First-principles data

Formula; Space group; Theory; CBM effective mass [m0]
Rb2NaPuO4; P2/m; r²SCAN; 22.00
Rb3AlCl6; P21/c; r2SCAN+rVV10; 0.45
Rb2MnZr2Se6; C2/m; r2SCAN+rVV10; 1.10
C6H4O2N2; P-1; r2SCAN+rVV10; 3.30
glycine silver nitrate (C2H5AgN2O5); P2_1; r2SCAN+rVV10; 2.30
Rb2Cu2PdBr6; C2/m; r2SCAN+rVV10; 2.30
RuSbP; Pmn2_1; r²SCAN; 0.79
T2-MgAl2C2; -; r²SCAN; 0.38
Sc2S2IBr; Pmm2; r2SCAN+rVV10; 2.20
Na3AlBi2; Ibam; r2SCAN+rVV10; 0.53
Ba2MgPuO6; Fm-3m; r²SCAN; 27.00
MnCrSb2O8; Cmmm; r2SCAN+U; 4.40
AgGaP2O7; P2_1/c; r²SCAN; 0.51
Na3NdAc2Te6; C2/m; r2SCAN+rVV10; 0.47
uranium oxysulfide (UOS); P2_13; r²SCAN; 9.50
Sr8As5I; I-4; r2SCAN+rVV10; 1.30
CsKPo; P4/nmm; r2SCAN+rVV10; 0.24
Pm4SmN5; I4; r²SCAN; 0.13
Sr2ZnBiSb; Cmc2_1; r2SCAN+rVV10; 0.13
KSbClF3; Pbca; r²SCAN; 4.00
Co2InBr8; C2/m; r2SCAN+U+rVV10; 1.90
ZnCr2TiO6; R3; r2SCAN+U; 4.30
C17H14O3S; P-1; r2SCAN+rVV10; 13.00
Sr3PbBr8; C222; r2SCAN+rVV10; 1.30